{"compound": "Hf3S5Se", "space_group": "Cm", "method": "r2SCAN+D3(BJ)", "remark": "doubtful", "mean electron effective mass [m_e]": 0.60}
{"compound": "B5N4As", "space_group": "I-4", "method": "GLLB-SC", "remark": "doubtful", "mean electron effective mass [m_e]": 0.37}
{"compound": "Mg4CdZnO6", "space_group": "P-3m1", "method": "DFT-PBEsol", "mean electron effective mass [m_e]": 0.36}
{"compound": "CsRb3Sr2Ca2As4", "space_group": "Fmm2", "method": "DFT-r2SCAN", "mean electron effective mass [m_e]": 0.25}
{"compound": "LiZn2AlSe4", "space_group": "I-4", "method": "r2SCAN+D3(BJ)", "mean electron effective mass [m_e]": 0.19}
{"compound": "CdHgZn4Se2Te4", "space_group": "C2", "method": "GLLB-SC", "mean electron effective mass [m_e]": 0.07}
{"compound": "ordered InP0.25As0.75", "space_group": "Pm", "method": "DFT-r2SCAN", "mean electron effective mass [m_e]": 0.03}
{"compound": "Na2CaHfTe4", "space_group": "P2/m", "method": "optB88-vdW", "remark": "doubtful: the gap is so narrow that the bands may be inverted", "mean electron effective mass [m_e]": 0.34}
{"compound": "SrK2SiS3Se", "space_group": "P1", "method": "TASK", "mean electron effective mass [m_e]": 0.74}
{"compound": "ordered BaI0.5Cl1.5", "space_group": "Cm", "method": "DFT-r2SCAN", "mean electron effective mass [m_e]": 1.17}
{"compound": "InAlPSb", "space_group": "Pmc21", "method": "DFT-PBEsol", "mean electron effective mass [m_e]": 0.13}
{"compound": "Cs2K2Cd4As3P", "space_group": "Cm", "method": "HISS", "mean electron effective mass [m_e]": 0.08}
{"compound": "Mg4ZnSe5", "space_group": "I-4m2", "method": "DFT-r2SCAN", "mean electron effective mass [m_e]": 0.20}
{"compound": "Ag2SiS3", "space_group": "Cmc21", "method": "PBEsol+U", "mean electron effective mass [m_e]": 0.20}
{"compound": "LiAgAlGaS4", "space_group": "I-4", "method": "DFT-PBEsol", "mean electron effective mass [m_e]": 0.27}
{"compound": "Hf3TiRh4Bi4", "space_group": "P-43m", "method": "AM05", "mean electron effective mass [m_e]": 0.33}
{"compound": "Cs3VO4 (cesium orthovanadate)", "space_group": "Imm2", "method": "HISS", "mean electron effective mass [m_e]": 0.64}
{"compound": "Al2TeSe4", "space_group": "I4/m", "method": "DFT (LDA)", "remark": "doubtful: the k-points may have missed a band edge, or a crossing of bands", "mean electron effective mass [m_e]": 0.91}
{"compound": "K3ScNb2O8", "space_group": "P-3m1", "method": "AM05", "mean electron effective mass [m_e]": 1.02}
{"compound": "BaInAs", "space_group": "P3m1", "method": "DFT-HSE06", "mean electron effective mass [m_e]": 0.44}
{"compound": "LiLa2AuO2Te2", "space_group": "P-4m2", "method": "DFT-r2SCAN", "remark": "doubtful: two programs disagree under PBEsol", "mean electron effective mass [m_e]": 3.03}
{"compound": "BaSnN2", "space_group": "I-42d", "method": "mBEEF", "mean electron effective mass [m_e]": 0.37}
{"compound": "ordered CdTe0.75Se0.25", "space_group": "P-43m", "method": "DFT (LDA)", "mean electron effective mass [m_e]": 0.05}
{"compound": "Li5Br4F", "space_group": "R-3m", "method": "DFT-PBEsol", "mean electron effective mass [m_e]": 0.60}
{"compound": "AgAlSiSe4", "space_group": "I-4", "method": "DFT-r2SCAN", "mean electron effective mass [m_e]": 0.23}
{"compound": "Tl2PdClBr3", "space_group": "Amm2", "method": "SCAN+rVV10", "mean electron effective mass [m_e]": 0.68}
{"compound": "GaSc4InN6", "space_group": "P3m1", "method": "DFT-r2SCAN", "mean electron effective mass [m_e]": 0.38}
{"compound": "Pb2CdS2Se", "space_group": "P-3m1", "method": "DFT-PBEsol", "mean electron effective mass [m_e]": 0.25}
{"compound": "Sc2InAl3N6", "space_group": "P3m1", "method": "r2SCAN+rVV10", "mean electron effective mass [m_e]": 0.56}
{"compound": "KICl", "space_group": "Cm", "method": "AM05", "mean electron effective mass [m_e]": 0.90}
{"compound": "Cs2RbInF6", "space_group": "R-3", "method": "DFT (LDA)", "mean electron effective mass [m_e]": 0.50}
{"compound": "Ga4PAs2Sb", "space_group": "R3m", "method": "DFT-HSE06", "mean electron effective mass [m_e]": 0.07}